Simulation summary

1. PdSn in Pnma, no spin: DFT (r2SCAN) B0 108 GPa
2. Heusler ScPd2Sn in Fm-3m: DFT (PBE) B0 124 GPa
3. cubic double perovskite BYNO: DFT (r2SCAN) B0 148 GPa
4. NiHgLi₄O₄ in R3̄m, no. 166: DFT (r2SCAN) B0 63 GPa
5. Hg2PdPtTe4 in P-3m1: DFT (r2SCAN) B0 25 GPa
6. lithium hexafluoroantimonate(V) (LiSbF₆) in R3̄, no. 148: DFT (PBE) B0 12 GPa
7. Cd₃AgPd₂ in P4/mmm, no. 123: DFT (r2SCAN) B0 108 GPa
8. Pt₃Ge in P4/mbm, no. 127: DFT (r2SCAN) B0 224 GPa
9. WTa₅C₄ in P6₃/mmc, no. 194: DFT (r2SCAN) B0 301 GPa
10. IrSi2 in Fm-3m: DFT (r2SCAN) B0 201 GPa
11. NaReO4 in I41/a: DFT (PBE) B0 23 GPa
12. Pb₂Ir₉La₃B₄ in C2/m, no. 12, spin-paired calculation: DFT (r2SCAN) B0 170 GPa
13. RbCoGe2O6 in C2/c: r²SCAN+rVV10 B0 99 GPa
14. BeRuSi in I4mm, no. 107: DFT (PBE) B0 216 GPa
15. TiB4 in Immm: DFT (PBE) B0 223 GPa
16. Bi₂Tl₄Rh₃ in I4/mcm, no. 140: DFT (r2SCAN) B0 83 GPa
17. InV₂C in P6₃/mmc, no. 194: DFT (r2SCAN) B0 166 GPa
18. CrNiSi in Cmcm: DFT (r2SCAN) B0 169 GPa
19. Tl2AgSbSe4 in R3m: r²SCAN+rVV10 B0 54 GPa
20. Re₃MoTaHf in P3̄m1, no. 164: DFT (r2SCAN) B0 275 GPa
21. CdY₂S₄ thiospinel: DFT (r2SCAN) B0 68 GPa
22. Ta3VC4 in Pm-3m, no spin: DFT (r2SCAN) B0 331 GPa
23. skutterudite Fe₄LaAs₁₂: DFT (r2SCAN) B0 126 GPa
24. Ir₂ErSi in Pnma, no. 62: DFT (PBE) B0 184 GPa